Calculated properties

Formula & Case & Method & Remark & Point-charge polarization with formal ionic charges [μC cm⁻²] \\
\hline
La/Al co-doped SrTiO$_{3}$ perovskite (1 La replacing Sr and 1 Al replacing Ti per 4 f.u.) & lowest arrangement found, (001) film clamped to the lattice of SrRuO3, space group P1, pseudocubic axes a ≤ b & DFT (PBEsol) & not checked against measurements; for one orientation of the dopants; the cell is polar, so this may be a frozen ferroelectric's response; omits the quantum motion that keeps real SrTiO3 non-polar; includes local shifts around the defects & 6.0 \\
a (110) superlattice of rock-salt SrO and BaO & 1 and 1 cation planes in turn, stress-free, space group P4mm, pseudocubic axes a ≤ b & DFT (PBEsol) & not checked against measurements; functionals disagree on how polar it is; the cell is polar, so this may be a frozen ferroelectric's response & 11.0 \\
rutile TiO2 & (110) film clamped to the lattice of RuO2, space group Cmm2, the ideal rutile cell's axes a ≤ b & DFT-LDA & not checked against measurements; the cell is polar, so this may be a frozen ferroelectric's response; undoped rutile TiO2 comes out much too soft & 29.3 \\
oxygen-deficient Al-doped rutile TiO$_{2}$ (2 Ti-site Al and 1 O vacancy in 8 f.u.) & most stable configuration found, (101)-oriented film at 50% of the strain needed to lattice-match SnO$_{2}$, P1 symmetry, axes of the ideal rutile cell & DFT-LDA & not checked against measurements; the cell is polar, so this may be a frozen ferroelectric's response; undoped rutile TiO2 comes out much too soft; includes local shifts around the defects & 15.4 \\